DFT results

Compound & Case & Method & Remark & Result \\
\hline
hydroxylated monoclinic HfO2(-111), with 2.3 terminal OH and 2.3 bridging OH per nm² & surface Hf atom (bonded to 6 O, and to Cl of the adsorbate; 1.6 Å below the adsorbate-free surface's top heavy atom; one of 2 alike) beside reacted SOCl2 (split into ClOS (on Hf and O) and Cl (on Hf)), coverage 0.76 per nm² & HSE06 ΔSCF on r2SCAN+rVV10 geometries & its lab check passed, but had no case like this; other products may be lower; less sure for a transition metal in a compound & core-level Hf 4f7/2 binding-energy shift (relative to the substrate's own line) 0.20 eV \\
α-cristobalite SiO₂ (101) with silanol number αOH = 4.9 nm⁻² (single silanols) & Hf atom (in Cl3H2Hf2O3; bonded to 2 O and 3 Cl) of the adsorbed product of the step Hf-O-H* + HfCl4 → Hf-O-HfCl3* + HCl (earlier: HfCl4 binds at O-H and loses Cl as HCl, then H2O replaces the grafted group's Cl with OH, releasing HCl (three times)), surface concentration Γ = 0.61 nm⁻² & HSE06 ΔSCF on r2SCAN+rVV10 geometries & not checked against measurements; the product may have lower forms; less sure for a transition metal in a compound & core-level Hf 4f7/2 binding-energy shift (relative to Hf bonded to 4 Cl in gaseous HfCl4) -1.28 eV \\
β-Si3N4(0001) with 6.0 NH2 and 6.0 NH per nm² & Hf atom (in H6HfN3; bonded to 3 N, and to 2 N of the surface) of the adsorbed product of the step N-Hf(NH2)2(NEtMe)* + NH3 → N-Hf(NH2)3* + HNEtMe (earlier: Hf(NEtMe)4 binds at N-H and loses NEtMe as HNEtMe, then NH3 replaces the grafted group's NEtMe with NH2, releasing HNEtMe (twice)), coverage 0.67 per nm² & PBEsol ΔSCF on r2SCAN+rVV10 geometries & not checked against measurements; the product may have lower forms; less sure for a transition metal in a compound & core-level Hf 4f7/2 binding-energy shift (relative to Hf bonded to 4 N in gaseous Hf(NEtMe)4) -0.70 eV \\